First-principles data

- MnRhBi3 (space group Cmmm): DFT (r2SCAN) density 10.05 g/cm³, energy above competing phases 26 meV/atom, cohesive energy 3.26 eV/atom, states at Fermi level 0.38 per eV per atom
- Ti6Rh7Al16 (space group Fm-3m): DFT (r2SCAN) density 5.47 g/cm³, energy above competing phases 19 meV/atom, cohesive energy 5.07 eV/atom, states at Fermi level 0.54 per eV per atom
- Li4InF7 (space group P-1): DFT (r2SCAN) density 3.23 g/cm³, energy above competing phases 98 meV/atom, cohesive energy 4.20 eV/atom
- CoMnN2 (space group R3m): DFT (r2SCAN) density 5.75 g/cm³, energy above competing phases 103 meV/atom, cohesive energy 4.58 eV/atom, states at Fermi level 0.31 per eV per atom
- KTlSe3 (space group P21/c): DFT (r2SCAN) density 4.85 g/cm³, energy above competing phases 44 meV/atom, cohesive energy 2.70 eV/atom
- VP2O7 (space group P21): r²SCAN+U density 2.97 g/cm³, energy above competing phases -10 meV/atom
- NaAgCdS2 (space group P3m1): r²SCAN+rVV10 density 4.81 g/cm³, energy above competing phases 26 meV/atom, cohesive energy 3.09 eV/atom
- Cd2Si2AsP3 (space group C2): DFT (r2SCAN) density 4.26 g/cm³, energy above competing phases 3 meV/atom, cohesive energy 3.33 eV/atom